Calculated properties

| Formula | Case | Functional | Remark | Result |
|---|---|---|---|---|
| amorphous indium gallium zinc oxide with an atomic ratio of In:Ga:Zn = 2:1:3 | In atom (neighbours O at 2.03, 2.10, 2.30 and 2.44 Å; nearest metal In at 2.99 Å; 1.72 Å from the defect) with the most spin in its sphere at an O vacancy holding one H (charge 0; as H on metal; the missing O was bonded to 2 In, 1 Ga and 1 Zn; nearest metals In at 1.7 Å, In at 1.8 Å, Ga at 2.5 Å, Zn at 2.6 Å and Zn at 3.2 Å) | HSE06 on r2SCAN geometries | not checked against measurements; a learned potential made the glass; this method's Ga and In couplings were 30 to 70% too small in two measured radicals; the isotropic part lacks core polarization; this form is never the stable one in HSE06 | A_iso(¹¹⁵In) 2279 MHz; smallest-magnitude principal value of the ¹¹⁵In hyperfine tensor 2177 MHz; principal ¹¹⁵In hyperfine coupling constant of intermediate magnitude 2182 MHz; largest-magnitude principal value of the ¹¹⁵In hyperfine tensor 2476 MHz |
| silicon-I | In–In defect pair (InSi–InSi), charge -1, spin 1/2, about D3d symmetry, nucleus: Si with 3 Si at 2.33 to 2.34 Å and 1 In at 2.51 Å, 2.51 Å from the atom with the most spin, mean of 6 alike | PBEsol on HSE06 geometries | the isotropic part lacks core polarization | ²⁹Si a_iso -1.09 MHz; A_dip(²⁹Si) (A∥ = A_iso + 2A_dip) -2.99 MHz |
| Al2O3 on In0.5Ga0.5As(110) | Al atom (bonded to 4 O at 1.75 to 1.96 Å and 1 As at 2.53 Å; 1.7 Å into the amorphous Al2O3 from the interface) in a stack | HSE06 ΔSCF | atoms' shifts narrowly missed their lab check; one small model of the interface; the alloy is an ordered stand-in; the frozen core made Al's shifts 12% off in test molecules | Al 2p BE shift (reference: mean peak position inside the amorphous Al2O3 film) -0.80 eV |
| Si–O bond cleavage in Si(OSiH3)2(OH)-OSiH3 (a cluster model of SiO2) by OH⁻ in aqueous solution | 3 extra explicit H2O, [etchant] = 1 M, associative pathway | DLPNO-CCSD(T)/CBS//B3LYP-D4 plus ωB97M-V/SMD solvation | this method missed its lab check | ΔG‡ at 25 °C (maximum rise in G from the reactants or any prior minimum) 80.3 kJ mol⁻¹; log10 of the Eyring rate constant per bond (s⁻¹) at 25 °C and 1 M etchant -1.3 |